| Compound | Symmetry | Functional | Remark | ΔE_mix vs. Pnma SrZrO3 and Pnma CaZrO3 [meV per atom] |
|---|---|---|---|---|
| ordered Sr0.75Ca0.25ZrO3 | Pm | MS0 | doubtful: it includes the strain energy of another functional's geometry | 6.491 |